{"compound": "Li2Si2O5", "space_group": "Ccc2", "method": "r2SCAN+rVV10", "magnetic moment per atom [μB/atom]": 0.00}
{"compound": "BiInTeSe2", "space_group": "P3m1", "method": "HSE06+D3", "magnetic moment per atom [μB/atom]": 0.00}
{"compound": "L12 Au3Li", "method": "r2SCAN", "magnetic moment per atom [μB/atom]": 0.00}
{"compound": "La2In", "space_group": "Cmmm", "method": "r2SCAN", "magnetic moment per atom [μB/atom]": 0.00}
{"compound": "CoTiAs2", "space_group": "P-3m1", "method": "r2SCAN", "magnetic moment per atom [μB/atom]": 0.32}
{"compound": "Ta2O4ICl", "space_group": "Amm2", "method": "r2SCAN", "magnetic moment per atom [μB/atom]": 0.00}
{"compound": "Sn2InBr5", "space_group": "I4/mcm", "method": "r2SCAN", "magnetic moment per atom [μB/atom]": 0.00}
{"compound": "CsBr3F", "space_group": "P4/mmm", "method": "optB86b-vdW", "magnetic moment per atom [μB/atom]": 0.00}
{"compound": "FeBaNa2H6", "space_group": "F-43m", "method": "r2SCAN", "magnetic moment per atom [μB/atom]": 0.00}
{"compound": "ZrO2", "space_group": "Pbcm", "method": "r2SCAN", "magnetic moment per atom [μB/atom]": 0.00}
{"compound": "Al3NiMgY", "space_group": "Cmcm", "method": "r2SCAN", "magnetic moment per atom [μB/atom]": 0.00}
{"compound": "ordered TlI0.5Br0.5", "space_group": "R-3m", "method": "r2SCAN+rVV10", "magnetic moment per atom [μB/atom]": 0.00}
{"compound": "Ti3B4N", "space_group": "R-3m", "method": "r2SCAN", "magnetic moment per atom [μB/atom]": 0.00}
{"compound": "cubic perovskite TiLaO3", "method": "r2SCAN", "magnetic moment per atom [μB/atom]": 0.06, "experiment": "TiLaO3 (phase not stated): saturation moment per atom = 0.0014 μB (polycrystal, 4.2 K, weak ferromagnet, approximate value)"}
{"compound": "HoTaB4", "space_group": "P6/mmm", "method": "r2SCAN", "remark": "4f moments left out", "magnetic moment per atom [μB/atom]": 0.00}
{"compound": "Tl2O", "space_group": "P-3m1", "method": "r2SCAN+rVV10", "magnetic moment per atom [μB/atom]": 0.00}